crystal; space group; theory; result
InZrF5; C2/c; DFT-r2SCAN; "electrons per atom (filled shells, F 2p) 5.5; band centre from the valence band top (filled shells, F 2p) -4.65 eV"
(NH4)2CrF5·6H2O; P-3c1; r2SCAN+U+rVV10 shifted to the HSE06 gap; "refractive index at 589 nm (across c) 1.45; refractive index at 589 nm (along c) 1.48"
Ba2UVO6; R-3m; r2SCAN+U; magnetisation 0.24 T
Y2Pt4InGa3; P-4m2; DFT-r2SCAN; "nearest neighbours (Pt–Ga) 2.43 Å; nearest neighbours (Pt–In) 2.70 Å; nearest neighbours (Y–Pt) 3.11 Å"
Pu6P5Cl; C2/m; DFT-r2SCAN; "sizes of spin moments (with spin-orbit coupling, Pu) 4.52 μB; net spin moment (with spin-orbit coupling) 0.20 μB per formula unit"
ordered La3BiTe1.5S0.5; C2/m; r2SCAN+rVV10; "band centre from the Fermi level (filled shells, Bi 6p) -2.35 eV; electrons per atom (filled shells, Te 5s) 1.6; band centre from the Fermi level (filled shells, Te 5s) -12.06 eV; electrons per atom (filled shells, Te 5p) 4.4; band centre from the Fermi level (filled shells, Te 5p) -3.81 eV; electrons per atom (filled shells, S 3p) 4.5"
Cu3ZrTe4; P-43m; r2SCAN+rVV10; field gradient's asymmetry (Te) 0.00
Tl2NpO2Cl4; C2/m; r2SCAN+rVV10; "sizes of spin moments (with spin-orbit coupling, Np) 0.75 μB; net spin moment (with spin-orbit coupling) 0.93 μB per formula unit"
C6H4ClN3; Fdd2; r2SCAN+rVV10; "nearest neighbours (C–H) 1.08 Å; nearest neighbours (N–N) 1.30 Å; nearest neighbours (C–N) 1.36 Å; nearest neighbours (N–Cl) 1.70 Å"
CoPt3; Pmmm; DFT-r2SCAN; "unscreened plasma energy of free electrons 6.21 eV; least unscreened plasma energy over polarisations 5.10 eV; plasmonic quality −ε1/ε2 at 633 nm 0.58; sunlight absorbed by an opaque piece 27 %; daylight through a 10 nm film 16 %; width of hyperbolic range 0.00 eV"
SbSeS5; P1; r2SCAN+rVV10 shifted to the HSE06 gap; "theoretical onset above band gap 0.04 eV; onset of direct absorption at 10 per μm 2.81 eV; direct absorption at 589 nm 0.00 per μm; efficiency of an ideal solar cell 0.5 μm thick by direct absorption 13.5 %"
RbIn2TiI6; P1; r2SCAN+U+rVV10; "nearest neighbours (Ti–I) 2.81 Å; nearest neighbours (In–I) 3.29 Å; nearest neighbours (Rb–I) 3.52 Å"
SrZr2F11; Ibam; DFT-r2SCAN; "magnetisation 0.051 T; spin polarisation at Fermi level -100 %"
SrGa2SnO6; R-3; DFT-r2SCAN; "nearest neighbours (Ga–O) 1.94 Å; nearest neighbours (Sn–O) 2.07 Å; nearest neighbours (Sr–O) 2.54 Å"
TaNbVW; F-43m; DFT-r2SCAN; "absorption of a small sphere in water (400 to 700 nm) 12 μm²/μm³; absorption of a small sphere in water (700 to 1350 nm) 4.6 μm²/μm³"
Ba2HgSb2; Cmc2_1; r2SCAN+rVV10; "electrons per atom (filled shells, Ba 5p) 6.0; band centre from the valence band top (filled shells, Ba 5p) -13.60 eV; electrons per atom (filled shells, Hg 5d) 10; band centre from the valence band top (filled shells, Hg 5d) -7.17 eV; electrons per atom (filled shells, Sb 5s) 1.8; band centre from the valence band top (filled shells, Sb 5s) -8.60 eV"
Y3Ga3Ge2; Cmcm; DFT-r2SCAN; resistivity times mean free path along worst axis 28.1 ×10⁻¹⁶ Ω m²
Ba3Pt4As4; Immm; DFT-r2SCAN; "mean Bader basin volume (Ba) 25.2 Å³; mean Bader basin volume (Pt) 25.2 Å³; mean Bader basin volume (As) 21.7 Å³"
C14H14Cu2I2N4; C2/c; r2SCAN+rVV10; "electrons per atom (filled shells, Cu 3d) 9.7; band centre from the valence band top (filled shells, Cu 3d) -1.29 eV; electrons per atom (filled shells, C 2p) 2.6; band centre from the valence band top (filled shells, C 2p) -6.21 eV; electrons per atom (filled shells, N 2p) 3.3; band centre from the valence band top (filled shells, N 2p) -5.84 eV"
EuAl2Te4; P4/nbm; DFT-HSE06; theoretical band gap 1.81 eV
YAu2In2; Pmmn; DFT-r2SCAN; resistivity times mean free path along worst axis 75.5 ×10⁻¹⁶ Ω m²
PtCuZn2; I4/mmm; DFT-r2SCAN; "mean Bader basin volume (Pt) 19.5 Å³; mean Bader basin volume (Cu) 11.6 Å³; mean Bader basin volume (Zn) 11.2 Å³"
Rb2MoCl2F4; C2/m; r2SCAN+U; largest spin moment within a sphere 1.07 μB
Pd8SiP2; C2/m; DFT-r2SCAN; "states at the Fermi level per eV per atom of its element (Pd 4d) 0.25; states at the Fermi level per eV per atom of its element (Si 3p) 0.34; states at the Fermi level per eV per atom of its element (P 3p) 0.42"